wurtzite GaN (P6₃mc, no. 186), B on the Ga site neighboring Mn on the Ga site (B_Ga–Mn_Ga), charge 0, C1 symmetry, local vibrational mode: the 7th highest of 9, in a phonon gap by DFT-r2SCAN => fraction of the mode's kinetic energy on a nearby N atom (larger contribution of 2 such atoms) 0.17, KE(defect B)/KE(mode) 0.14, fraction of the mode's kinetic energy on a nearby N atom (smaller contribution of 2 such atoms) 0.13, squared amplitude of the normalised mass-weighted eigenvector on one N atom at a distance of 1.67 Å from the defect B 0.11, squared amplitude of the normalised mass-weighted eigenvector on one N atom at a distance of 1.66 Å from the defect B 0.08, squared amplitude of the normalised mass-weighted eigenvector on one N atom at a distance of 1.68 Å from the defect B 0.07
A-type La₂O₃, Si on the La site neighboring H at an interstitial site (Si_La–Hᵢ), charge +2, C1 but nearly Cs symmetry, local vibrational mode: the 4th highest of 7, a bend or wag of H across its bond to O by DFT-r2SCAN (remark: may depend on the cell's size and k-points) => KE(defect H)/KE(mode) 0.90, KE(defect Si)/KE(mode) 0.03, squared amplitude of the normalised mass-weighted eigenvector on one O atom at a distance of 0.97 Å from the defect H 0.02, angle between the c axis and the displacement of the defect H atom 44 deg
zinc blende GaAs (F-43m, no. 216), N on the As site neighboring Si on the As site (N_As–Si_As), charge -1, Cs symmetry, local vibrational mode: the 3rd highest of 6 by DFT-r2SCAN => KE(defect N)/KE(mode) 0.93, angle of the mode eigenvector to a ⟨111⟩ axis at the defect's nitrogen atom 14 deg
4H-SiC, B on the Si site neighboring O at an interstitial site (B_Si–Oᵢ), 4H polytype, charge -1, Cs symmetry, local vibrational mode: the 3rd highest of 5 by DFT-r2SCAN (remark: may lie within the host's longitudinal optical band) => KE(defect B)/KE(mode) 0.35, kinetic energy fraction of the mode localized on a C neighbor at 1.42 Å from the defect O 0.26, KE(defect O)/KE(mode) 0.06, kinetic energy fraction of the mode localized on a C neighbor at 1.75 Å from the defect B 0.06, kinetic energy fraction of the mode localized on a C neighbor at 1.72 Å from the defect B 0.04, kinetic energy fraction of the mode localized on a C neighbor at 1.73 Å from the defect B 0.04
ZB InP, N on the P site neighboring Si on the In site (N_P–Si_In), charge +1, C3v symmetry, local vibrational mode: the 2nd highest of 6, 2-fold degenerate by DFT-r2SCAN => KE(defect Si)/KE(mode) 0.45, KE(defect N)/KE(mode) 0.40, fraction of the mode's kinetic energy on a P atom 2.37 Å from the defect's Si atom (largest fraction among 3 such atoms) 0.04, 2nd largest fractional contribution to the mode kinetic energy among the 3 P neighbours 2.37 Å away from the Si of the defect 0.04, kinetic energy fraction of the mode localised on the 3rd largest contributor of the 3 P neighbours at 2.37 Å from the defect Si 0.03